Calculated properties

B1 strontium telluride, +1.2% biaxial strain in the (110) plane by SevenNet-0 (machine-learned potential) -> strain energy 1.577 meV/atom, average of the two in-plane principal stresses (tension taken as positive) 0.545 GPa
hexagonal diamond Si [P63/mmc], +1.6% uniaxial strain along [11-20] by PET-OMAD-S (machine-learned potential) -> strain energy 1.903 meV/atom, uniaxial stress (+ tensile, − compressive) 1.884 GPa
NaCl-type strontium sulfide, +3.6% uniaxial strain along [111], other dimensions held by PET-OMAD-S (machine-learned potential) -> strain energy 8.680 meV/atom, uniaxial stress (+ tensile, − compressive) 2.898 GPa
rock-salt sodium chloride [Fm-3m], +0.75% biaxial strain in the (001) plane by DFT-r2SCAN -> strain energy 0.152 meV/atom, average of the two in-plane principal stresses (tension taken as positive) 0.500 GPa
hcp Sc [P63/mmc], -4.5% uniaxial strain along [0001] by PET-OMAD-S (machine-learned potential) -> strain energy 11.62 meV/atom, uniaxial stress (+ tensile, − compressive) -4.090 GPa
lithium nitrate (LiNO3) [R-3c], +1.6% biaxial strain in the (0001) plane by DFT-PBEsol -> strain energy 1.206 meV/atom, average of the two in-plane principal stresses (tension taken as positive) 1.859 GPa
antifluorite rubidium selenide [Fm-3m], +1.5% biaxial strain in the (001) plane by DFT-r2SCAN -> strain energy 1.616 meV/atom, average of the two in-plane principal stresses (tension taken as positive) 0.408 GPa
zinc-blende ZnSe, -0.8% biaxial strain in the (001) plane by rSCAN -> strain energy 0.952 meV/atom, average of the two in-plane principal stresses (tension taken as positive) -0.685 GPa
TiSi3C4 [P-4m2], -1% biaxial strain in the (001) plane by PET-OMat-S (machine-learned potential) -> strain energy 2.491 meV/atom, average of the two in-plane principal stresses (tension taken as positive) -3.617 GPa
zinc-blende boron phosphide [F-43m], +2% uniaxial strain along [111] by DFT (LDA) -> strain energy 5.745 meV/atom, uniaxial stress (+ tensile, − compressive) 8.102 GPa
zinc-blende ZnO, +1% biaxial strain in the (111) plane by Tersoff (force field) -> strain energy 1.620 meV/atom, average of the two in-plane principal stresses (tension taken as positive) 2.205 GPa
SrAlGeH [P3m1], +2% biaxial strain in the (0001) plane, other dimensions held by DFT-PBE -> strain energy 7.304 meV/atom, average of the two in-plane principal stresses (tension taken as positive) 2.971 GPa
cubic cadmium telluride, +3% uniaxial strain along [001] by PET-OMat-S (machine-learned potential) -> strain energy 2.395 meV/atom, uniaxial stress (+ tensile, − compressive) 0.727 GPa
fcc platinum, +2.4% shear strain between [110] and [001] by MEAM (force field) -> strain energy 2.098 meV/atom, shear stress τ 1.865 GPa
InGaN2 [R3m], +1% uniaxial strain along [0001] by GFN1-xTB (tight binding) -> strain energy 0.528 meV/atom, uniaxial stress (+ tensile, − compressive) 1.169 GPa
SrGaSnH [P3m1], +0.8% biaxial strain in the (0001) plane by PBE+D3(BJ) -> strain energy 1.098 meV/atom, average of the two in-plane principal stresses (tension taken as positive) 0.951 GPa
B3 beryllium selenide, -2.4% uniaxial strain along [110] by MACE-MPA-0 (machine-learned potential) -> strain energy 4.165 meV/atom, uniaxial stress (+ tensile, − compressive) -3.167 GPa
γ-MoC [P-6m2], +1.5% uniaxial strain along [11-20], other dimensions held by PET-OMat-S (machine-learned potential) -> strain energy 4.139 meV/atom, uniaxial stress (+ tensile, − compressive) 8.571 GPa
HfSiC2 [P3m1], +1% uniaxial strain along [1-100] by DFT-PBEsol -> strain energy 0.717 meV/atom, uniaxial stress (+ tensile, − compressive) 2.016 GPa
GeSi3 [P3m1], +1.6% biaxial strain in the (0001) plane by PET-OMat-S (machine-learned potential) -> strain energy 6.232 meV/atom, average of the two in-plane principal stresses (tension taken as positive) 2.910 GPa
bcc molybdenum, +3% shear strain between [001] and [110] by spline MEAM (force field) -> strain energy 4.315 meV/atom, shear stress τ 2.922 GPa
zinc silicon nitride (ZnSiN2) [R3m], -1.5% biaxial strain in the (0001) plane by SevenNet-l3i5+D3(BJ) (machine-learned potential) -> strain energy 6.085 meV/atom, average of the two in-plane principal stresses (tension taken as positive) -6.290 GPa
rock-salt calcium telluride [Fm-3m], -1% biaxial strain in the (001) plane by PBE+D3(BJ) -> strain energy 2.270 meV/atom, average of the two in-plane principal stresses (tension taken as positive) -1.160 GPa
B2 CoAl [Pm-3m], -1.5% biaxial strain in the (001) plane by EAM (force field) -> strain energy -0.295 meV/atom, average of the two in-plane principal stresses (tension taken as positive) 1.877 GPa